Computed values

r2SCAN+U+rVV10 gives WFeCl₅ in C2/c a gap slope with pressure of -43.8 meV/GPa, a calculated gap slope with log volume of 0.86 eV, a calculated least direct gap slope with log volume of 0.85 eV, a log moment slope with log volume of 0.08 and a hydrostatic bulk modulus of 19.6 GPa.